DFT (PBEsol) gives CmS₂ [P2₁/m] (-1.6% axial strain in the [001] direction) a volume of 19.4 Å³ per atom.
rev-vdW-DF2 predicts that ordered Hf₀.₇₅Ti₀.₂₅Te₂ [C2/m] has a volume of 29.0 Å³ per atom.